First-principles data

r2SCAN run on orthorhombic Hf₂Co₂Zn [Immm, no. 71] finished: lattice constant a = 4.008 Å, lattice constant b = 5.168 Å, lattice constant c = 7.349 Å, density = 11.79 g/cm³, mean distance to the nearest neighbour = 2.447 Å, shortest distance between two atoms = 2.295 Å
r2SCAN+D4+SOC run on Cu3In [I4/mmm], Au substituting for Cu (site 2 of 2), 1 in 24 finished: density of states within about 0.4 eV of the Fermi level = 0.268 states/eV per atom
optB88-vdW run on monoclinic ordered Sc₀.₁₂₅In₀.₈₇₅N [C2/m, no. 12] finished: computed widest gap near the Fermi level = 0.334 eV, computed gap between filled and empty levels = 0.334 eV
r2SCAN run on Ba2GaSn6 [Fm-3m], (110) surface, 14.4 Å film finished: density of states within about 0.2 eV of the Fermi level = 0.382 states/eV per atom